{"compound": "gas-phase reaction LiEt → Li + Et", "method": "r²SCAN-D4//PBE0-D3(BJ)", "remark": "not checked against measurements", "bond strength as the dissociation enthalpy at T = 298 K [kJ mol⁻¹]": 139.1}
{"compound": "gas-phase reaction B(NMe2)2(OH) → B(NMe2)(OH) + NMe2", "method": "ωB97M-V//PBE0-D3(BJ)", "remark": "not checked against measurements", "bond strength as the dissociation enthalpy at T = 298 K [kJ mol⁻¹]": 463.3, "ΔG_rxn at 298 K and 1 bar [kJ mol⁻¹]": 405, "ΔG_rxn at 500 K and 1 bar [kJ mol⁻¹]": 365, "ΔG_rxn at 700 K and 1 bar [kJ mol⁻¹]": 326}
{"compound": "the gas-phase reaction Cu(iPrCp)2 → Cu(iPrCp) + iPrCp", "method": "PBE0-D3(BJ)", "remark": "not checked against measurements; the functionals disagree widely", "bond strength as the dissociation enthalpy at T = 298 K [kJ mol⁻¹]": 217.0, "entropy of reaction, ΔS_rxn (T = 298 K, P = 1 bar) [J/(mol K)]": 205}
{"compound": "gas-phase reaction TaF4(OiPr) → TaF3(OiPr) + F", "method": "r²SCAN-D4//PBE0-D3(BJ)", "bond strength as the dissociation enthalpy at T = 298 K [kJ mol⁻¹]": 588.7}
{"compound": "gas-phase reaction TaCl4(NiPr2) → TaCl4 + NiPr2", "method": "ωB97M(2)//PBE0-D3(BJ)", "remark": "not checked against measurements", "bond strength as the dissociation enthalpy at T = 298 K [kJ mol⁻¹]": 321.9}
{"compound": "gas-phase reaction In(OtBu)3 → In(OtBu)2 + OtBu", "method": "ωB97M-V//PBE0-D3(BJ)", "remark": "not checked against measurements", "bond strength as the dissociation enthalpy at T = 298 K [kJ mol⁻¹]": 310.9, "ΔG_rxn at 298 K and 1 bar [kJ mol⁻¹]": 250, "ΔG_rxn at 500 K and 1 bar [kJ mol⁻¹]": 205, "ΔG_rxn at 700 K and 1 bar [kJ mol⁻¹]": 161}
{"compound": "gas-phase reaction SiMe3(OEt) → SiMe3 + OEt", "method": "CCSD(T)//PBE0-D3(BJ)", "remark": "not checked against measurements", "bond strength as the dissociation enthalpy at T = 298 K [kJ mol⁻¹]": 496.7}
{"compound": "the gas-phase reaction TeCl(NHMe) → TeCl + NHMe", "method": "ωB97M-V//PBE0-D3(BJ)", "remark": "not checked against measurements; spin-orbit coupling is treated only roughly", "bond strength as the dissociation enthalpy at T = 298 K [kJ mol⁻¹]": 210.5, "ΔG_rxn at 298 K and 1 bar [kJ mol⁻¹]": 165, "ΔG_rxn at 500 K and 1 bar [kJ mol⁻¹]": 133, "ΔG_rxn at 700 K and 1 bar [kJ mol⁻¹]": 102}